Simulation summary

According to r²SCAN+rVV10, BaAl2O4 in P6322 has a volumetric mass density of 4.11 g cm⁻³, a formation energy with respect to competing phases of -13 meV atom⁻¹ and a cohesive energy of 6.38 eV atom⁻¹. Experiment gives BaAl2O4 (P63) a density of 3.99 g/cm³.

According to r²SCANh, ZrPdSn in P63/mmc has a theoretical electronic band gap of 0.0 eV.